The (010) surface of YScInN3 (Imm2) (4.7 Å film) was studied in DFT-PBE, where its mean distance to the nearest neighbour equals 2.253 Å, its distance between the film's outermost nuclei equals 2.605 Å and its shortest distance between two atoms equals 2.154 Å.